First-principles data

Formula  Symmetry  System  Functional  Result
CsHF2  Pmn21  gap: G0W0  the Bethe-Salpeter equation (on r2SCAN's bands, from G0W0's gap)  calculated photon energy of the first bright exciton (counted from G0W0's gap) 9.26 eV
LiGaTeCl2  Pmn2_1  -  r²SCAN  density 3.35 g/cm³; energy above competing phases 39 meV/atom; cohesive energy 3.16 eV/atom